ωB97M-V//ωB97X-D3(BJ) predicts that loss of OH⁺ from gaseous WO$_{2}$(OH)$_{2}$⁺ to leave neutral WO$_{2}$(OH) (remark: not checked against measurements) has a dissociation energy at 0 K of 7.39 eV.